First-principles data

At the r2SCAN+rVV10 level, Co(CO)3(NO) adsorbed on amorphous Si3N4 with 4.3 NH2 and 4.3 NH per nm² (1.16 nm² cell) (remark: one patch of a glass that a learned potential made; the reference surface relaxed to a lower form; the slab has a lower form) shows a shortest distance from the molecule's O to the surface's H of 2.46 Å and a net Bader charge of the adsorbed molecule of -0.03 e.
According to r2SCAN+rVV10, Mo(CO)6 adsorbed on methylated amorphous SiO2 (a model of SiOCH), with 2.8 Si-CH3 and 1.4 OH per nm² (1.45 nm² cell) (remark: one patch of a glass that a learned potential made; the slab may have a lower form) has a shortest distance from the molecule's O to the surface's H of 2.30 Å and a net Bader charge of the adsorbed molecule of -0.01 e.